1. CaPt6Ga4 (P-6m2): r²SCAN 5d-projected electron count per Pt site in the occupied bands 9.0, Pt 5d-band center vs. EF (occupied states) -3.61 eV, 4s-projected electron count per Ga site in the occupied bands 1.2, Ga 4s-band center vs. EF (occupied states) -7.42 eV, 4p-projected electron count per Ga site in the occupied bands 2.3, Ga 4p-band center vs. EF (occupied states) -4.34 eV